First-principles data

compound & space group & functional & theoretical min. direct gap [eV] & directionally averaged hole effective mass (harmonic mean) [m0] \\
\hline
Rb$_2$Na$_2$HfTe$_4$ & #21 & HSE06 hybrid DFT & 2.803 & 0.940 \\